{"formula": "SnGeSi", "sg": "Imma", "case": "(010) surface plane, H-terminated 8.4 Å slab", "xc": "DFT (r2SCAN)", "CBM depth below vacuum [eV]": 3.68}